With PET-OMat-S (machine-learned potential), we obtain for V<sub>5</sub>Ni (space group Cmmm, No. 65) a lowest Γ-point phonon frequency excluding acoustic modes (imaginary reported as negative) of 143.7 1/cm.